Simulation summary

Within DFT-HSE06, the (110) facet of Ru₄Ir₄Ni in I4/mmm, tetragonal (11.3 Å film) is found to have a computed bandgap of 0.00 eV.